DFT results

compound; symmetry; case; method; remark; result
Mo; No. 229; B atom adsorption on the (110) surface, non-reconstructed (5 4 -1) slab, steps ∥ [1-11], 11.5 Å terraces, 8.1 Å of step per B atom; DFT-PBEsol; the same calculation in r2SCAN+rVV10 missed its lab check; "binding energy to the step (from its best terrace site to its best step site, positive if it gathers at steps) 0.47 eV; change in the step energy per length (on moving the B from the terrace to the step) -58 meV/Å; log10 of the ratio of its best step site's occupancy to its best terrace site's (dilute Boltzmann estimate at 25 °C) 7.9; log10 of the ratio of its best step site's occupancy to its best terrace site's (dilute Boltzmann estimate at 200 °C) 5.0; log10 of the ratio of its best step site's occupancy to its best terrace site's (dilute Boltzmann estimate at 400 °C) 3.5"
Cu; No. 225; Si atom adsorption on the (100) surface, non-reconstructed (9 -1 1) slab, steps ∥ [011], 11.4 Å terraces, 7.6 Å of step per Si atom; r2SCAN+rVV10 on rescaled PBEsol geometries; this method missed its lab check; "binding energy to the step (from its best terrace site to its best step site, positive if it gathers at steps) 0.36 eV; change in the step energy per length (on moving the Si from the terrace to the step) -48 meV/Å; log10 of the ratio of its best step site's occupancy to its best terrace site's (dilute Boltzmann estimate at 25 °C) 6.2; log10 of the ratio of its best step site's occupancy to its best terrace site's (dilute Boltzmann estimate at 200 °C) 3.9; log10 of the ratio of its best step site's occupancy to its best terrace site's (dilute Boltzmann estimate at 400 °C) 2.7"